Computed values

Compound	System	Theory	Remark	Result
bare Cu(111) surface	reaction Si2Cl6 → Si(SiCl3)Cl2* + Cl* at a full inhibitor layer of aniline (bound by aniline → C6H6N* + ½ H2; 5.4 per nm²), less one molecule per cell,, 1.48 nm² slab cell, gas phase at 10 Pa	transition-state theory on optB88-vdW//r2SCAN+rVV10	not checked against measurements; the product can fall back, so it assumes a further step that takes 1 s; with estimated vibrations	log10 of the net rate per site in s⁻¹, ignoring competing reactions (250 °C) -13.5; log10 of the net rate per site in s⁻¹, ignoring competing reactions (400 °C) -10.5; log10 of the net rate per site in s⁻¹, ignoring competing reactions (550 °C) -9.4
bare TiN(100)	reaction MoO2Cl2 → MoO2Cl* + Cl* at a full inhibitor layer of 1,2-ethanedithiol (bound by ethanedithiol → C2H5S2* + ½ H2; 3.4 per nm²), 1.78 nm² cell, gas at 10 Pa	transition-state theory on rev-vdW-DF2//r2SCAN+rVV10	not checked against measurements; from a constrained structure, not a true saddle; the inhibitors move aside, over an unknown barrier; the product can fall back, so it assumes a further step that takes 1 s; the reference layer relaxed to a lower form; with estimated vibrations	log10 of the net rate per site in s⁻¹, ignoring competing reactions (250 °C) -7.3; log10 of the net rate per site in s⁻¹, ignoring competing reactions (400 °C) -8.1; log10 of the net rate per site in s⁻¹, ignoring competing reactions (550 °C) -9.2
non-crystalline HfO<sub>2</sub> with 6.7 surface OH groups per square nanometer	reaction O-H* + MoCp2H2 → O-MoH(C5H5)2* + H2 (MoCp2H2 = bis(cyclopentadienyl)dihydridomolybdenum), 1.19 nm² slab cell, gas phase at 10 Pa	transition-state theory on r2SCAN+rVV10	this method missed its lab check on sticking probabilities; one patch of a glass that a learned potential made; with estimated vibrations	log10 of the net rate per site in s⁻¹, ignoring competing reactions (150 °C) -12.2; log10 of the net rate per site in s⁻¹, ignoring competing reactions (250 °C) -8.6; log10 of the net rate per site in s⁻¹, ignoring competing reactions (350 °C) -7.2; log10 of the net rate per site in s⁻¹, ignoring competing reactions (450 °C) -6.2
amorphous SiO2 with 4.1 F per nm²	reaction MoOCl4 → MoOCl3* + Cl* (opening one of the surface's Si-O bonds), 1.45 nm² cell, gas at 10 Pa	transition-state theory on ωB97M-V//r2SCAN+rVV10	r2SCAN+rVV10 missed its lab check on sticking probabilities; a higher saddle may lie on the way; one patch of a glass that a learned potential made; the product can fall back, so it assumes a further step that takes 1 s; the product may have a lower form; the slab has a lower form; with estimated vibrations	log10 of the net rate per site in s⁻¹, ignoring competing reactions (150 °C) -8.4; log10 of the net rate per site in s⁻¹, ignoring competing reactions (250 °C) -8.9; log10 of the net rate per site in s⁻¹, ignoring competing reactions (350 °C) -9.7; log10 of the net rate per site in s⁻¹, ignoring competing reactions (450 °C) -10.2
bare W(110)	reaction MoO2(acac)2 → C10H13MoO6* + H* (by C-H scission; MoO2(acac)2 = bis(acetylacetonato)dioxomolybdenum) at a full inhibitor layer of acetylacetone (enol) (bound by Hacac → C5H7O2* + ½ H2; 2.7 per nm²), less one molecule per cell,, 1.48 nm² cell, gas at 10 Pa	transition-state theory on optB88-vdW//r2SCAN+rVV10	not checked against measurements; assumes that the H is carried off; with estimated vibrations	log10 of the net rate per site in s⁻¹, ignoring competing reactions (150 °C) 4.2; log10 of the net rate per site in s⁻¹, ignoring competing reactions (250 °C) 4.1; log10 of the net rate per site in s⁻¹, ignoring competing reactions (350 °C) 4.1
bare Ru(0001) surface	reaction Hf(NMe2)4 → C8H23HfN4* + H* (by C-H scission; Hf(NMe2)4 = tetrakis(dimethylamido)hafnium) at a full inhibitor layer of benzenethiol (bound by PhSH → C6H5S* + ½ H2; 1.9 per nm²), 1.57 nm² slab cell, gas phase at 10 Pa	transition-state theory on optB88-vdW//r2SCAN+rVV10	not checked against measurements; assumes that the H is carried off; the inhibitors move aside, over an unknown barrier; with estimated vibrations	log10 of the net rate per site in s⁻¹, ignoring competing reactions (150 °C) -2.2; log10 of the net rate per site in s⁻¹, ignoring competing reactions (250 °C) -3.0; log10 of the net rate per site in s⁻¹, ignoring competing reactions (350 °C) -3.6
Si(100)-(2×1):OH,H (one pair per dimer, OH confined to one side of the dimer row)	reaction O-H* + HfCp(NMe2)3 → O-Hf(C5H5)(NMe2)2* + HNMe2 (HfCp(NMe2)3 = (cyclopentadienyl)tris(dimethylamido)hafnium), 1.18 nm² slab cell, gas phase at 10 Pa	transition-state theory on optB88-vdW//r2SCAN+rVV10	r2SCAN+rVV10 missed its lab check on sticking probabilities	log10 of the net rate per site in s⁻¹, ignoring competing reactions (150 °C) 4.1; log10 of the net rate per site in s⁻¹, ignoring competing reactions (250 °C) 4.1; log10 of the net rate per site in s⁻¹, ignoring competing reactions (350 °C) 4.0; log10 of the net rate per site in s⁻¹, ignoring competing reactions (450 °C) 3.9
amorphous MoO<sub>3</sub> slab with a surface OH density of 4.1 per nm², modeling the native oxide on molybdenum	reaction Ru(EtCp)2 → C14H17Ru* + H* (by C-H scission, and then H2O leaves to the gas; Ru(EtCp)2 = bis(ethylcyclopentadienyl)ruthenium) at a full inhibitor layer of butanethiol (bound by BuSH + OH* → C4H9S* + H2O; 4.1 per nm²), less one molecule per cell,, 1.46 nm² slab cell, gas phase at 10 Pa	transition-state theory on r2SCAN+rVV10	not checked against measurements; one patch of a glass that a learned potential made; the product can fall back, so it assumes a further step that takes 1 s; with estimated vibrations	log10 of the net rate per site in s⁻¹, ignoring competing reactions (150 °C) -14.7; log10 of the net rate per site in s⁻¹, ignoring competing reactions (250 °C) -13.9; log10 of the net rate per site in s⁻¹, ignoring competing reactions (350 °C) -13.8
bare Mo(110) surface	reaction MoF6 → MoF5* + F* at a full inhibitor layer of butanal (bound by butanal → C4H7O* + ½ H2; 5.9 per nm²), less one molecule per cell,, 1.54 nm² slab cell, gas phase at 10 Pa	transition-state theory on optB88-vdW//r2SCAN+rVV10	not checked against measurements; from a constrained structure, not a true saddle; other bonds change too; the adsorbed precursor is ionized, so this holds only at about one per cell; the inhibitors move aside, over an unknown barrier; the product can fall back, so it assumes a further step that takes 1 s; the top may be a constrained point on the way into the layer; with estimated vibrations	log10 of the net rate per site in s⁻¹, ignoring competing reactions (250 °C) 2.8; log10 of the net rate per site in s⁻¹, ignoring competing reactions (400 °C) 1.6; log10 of the net rate per site in s⁻¹, ignoring competing reactions (550 °C) -0.7
β-Si3N4(0001) with 6.0 Si-H and 6.0 NH per nm²	reaction Si-H* + Ru(EtCp)2 → Si-Ru(EtCp)* + EtCpH (Ru(EtCp)2 = bis(ethylcyclopentadienyl)ruthenium), 1.50 nm² cell, gas at 10 Pa	transition-state theory on r2SCAN+rVV10	this method missed its lab check on sticking probabilities	log10 of the net rate per site in s⁻¹, ignoring competing reactions (150 °C) -24.4; log10 of the net rate per site in s⁻¹, ignoring competing reactions (250 °C) -19.9; log10 of the net rate per site in s⁻¹, ignoring competing reactions (350 °C) -16.8; log10 of the net rate per site in s⁻¹, ignoring competing reactions (450 °C) -14.6
non-crystalline Al<sub>2</sub>O<sub>3</sub> with 7.2 surface OH groups per square nanometer	reaction MoCl5 → MoCl4* + Cl* at a full inhibitor layer of (dimethylamino)dimethyl(3,3,3-trifluoropropyl)silane (bound by SiMe2(C2H4CF3)(NMe2) + H* → SiC5H10F3* + C2H7N; 1.8 per nm²), 1.11 nm² slab cell, gas phase at 10 Pa	transition-state theory on optB88-vdW//r2SCAN+rVV10	not checked against measurements; a product has no bond to the surface, and might desorb; a surface atom is drawn up, over an unknown barrier; an unconfirmed saddle; one patch of a glass that a learned potential made; other bonds change too; the product can fall back, so it assumes a further step that takes 1 s; the slab has a lower form; with estimated vibrations	log10 of the net rate per site in s⁻¹, ignoring competing reactions (250 °C) -3.0; log10 of the net rate per site in s⁻¹, ignoring competing reactions (400 °C) -3.4; log10 of the net rate per site in s⁻¹, ignoring competing reactions (550 °C) -5.1